First-principles data

cubic Co₅ZnO₈ in F-43m; PBE+U; formation energy -1.5 eV per atom
monoclinic TaNbO₅ in Pm; PBE; shortest distance from O to its first shell of neighbours 1.875 Å; longest distance from O to its first shell of neighbours 2.186 Å
Ga2BAs3 in P3m1, +3.6% biaxial strain in the (10-10) plane, other dimensions held; PBE+D3; energy relative to the unstrained cell 29.76 meV/atom; mean in-plane stress, positive in tension 5.912 GPa
In8P3As5 in Pm, Pm order with 46% unlike pairs; r2SCAN; formation energy -0.4 eV per atom
SnGeO4 in Cmmm; MACE-MPA-0 (machine-learned potential); bulk modulus 190 GPa
ReSeS (rhenium sulfide selenide), atomically thin sheet; r2SCAN (remark: doubtful); work function 4.3 eV
cubic GeTi in Pm-3m; PBEsol; density of states within about 0.2 eV of the Fermi level 1.561 states/eV per atom; mean Fermi velocity 2.612 10⁵ m/s
orthorhombic Al₂ZrO₅ in Cmcm, biaxial ε_∥ = +2%, (001) plane; r2SCAN; mean electron effective mass 1.47 electron masses